Formula & Space group & Method & Result \\
\hline
Li$_5$Hf$_2$F$_{13}$ & C2/m & DFT-HSE06 & calculated E$_g$ 9.32 eV \\
NbWMo$_2$ & P4/mmm & DFT-r2SCAN & molybdenum electric field gradient (V$_{zz}$) 3.34 ×10²¹ V/m²; Mo quadrupolar asymmetry parameter η$_Q$ 0.88; absolute value of the nuclear quadrupole coupling constant of molybdenum 1.78 MHz; highest-frequency Mo NQR line 0.479 MHz \\
Cs$_4$NpBr$_7$ & C2/m & r2SCAN+U & average Bader volume per Cs atom 40.6 Å3; average Bader volume per Np atom 21.9 Å3; average Bader volume per Br atom 44.4 Å3 \\
Hf$_4$IrAu & P4/mmm & DFT-r2SCAN & bare intraband plasma frequency ħω_p 3.72 eV; smallest principal value of unscreened ħω_p 2.52 eV; first (lowest) plasmon energy 13.83 eV; total solar absorptance of an opaque surface 43 %; visible transmittance T$_{vis}$ at a film thickness of 10 nm 23 %; hyperbolic spectral bandwidth Δ(ħω) 0.00 eV \\
Cu$_{12}$Au$_3$Ga & P4/mmm & DFT-r2SCAN & shortest Cu–Cu distance 2.56 Å; shortest Cu–Ga bond length 2.56 Å; shortest Cu–Au bond length 2.63 Å \\
Zn3Ga6Sn & Cmc21 & DFT-r2SCAN & shortest Zn–Ga bond length 2.59 Å; shortest Ga–Ga distance 2.65 Å; shortest Ga–Sn bond length 2.80 Å \\
Ba$_2$CrNbO$_6$ & Fm-3m & r2SCAN+U & K/μ 1.55; longitudinal sound velocity v$_L$ 6.96 km/s; speed of sound (transverse waves) 4.10 km/s; average sound velocity 4.54 km/s; Debye temperature θ$_D$ 574 K; κ$_{ph}$,min 1.5 W/mK \\
La$_2$AgScSe$_5$ & Cmc2$_1$ & DFT-HSE06 & calculated direct band gap 0.91 eV; calculated E$_{gap}$ with SO coupling 0.74 eV \\
K$_3$OsH$_7$ & Fmm2 & DFT-r2SCAN & electron effective mass 0.76 mₑ \\
Fe(C3H6O)2(SCN)2 & P-1 & r2SCAN+rVV10 & bulk elastic modulus 14 GPa \\
Sr$_3$Ti$_2$NbO$_9$ & P-3m1 & DFT-HSE06 & calculated E$_g$ 0.00 eV \\
Ba3As2P4O16 & C2/c & DFT-r2SCAN & energy above hull (E$_{hull}$) 0.0 meV atom⁻¹; E$_{coh}$ 5.40 eV atom⁻¹; calculated density 4.16 g/cm3 \\
Ga$_4$Cr$_2$O$_9$ & P-3c1 & r2SCAN+U & K/μ 2.10; longitudinal sound velocity v$_L$ 7.99 km/s; speed of sound (transverse waves) 4.31 km/s; average sound velocity 4.82 km/s; Debye temperature θ$_D$ 673 K; κ$_{ph}$,min 2.0 W/mK \\
W$_8$Cr & I4/mmm & DFT-r2SCAN & imaginary part of the interband dielectric function at 3 eV 21; imaginary part of the interband dielectric function at 5 eV 21 \\
SmTbO$_2$Se & P3m1 & DFT-r2SCAN & in-plane (ab) electron effective mass 0.57 mₑ; effective mass of electrons along the crystallographic c axis 0.80 mₑ \\
Tl2AgGaF6 & Fm-3m, cubic & DFT-r2SCAN & splitting of the top two valence bands 0.00 eV \\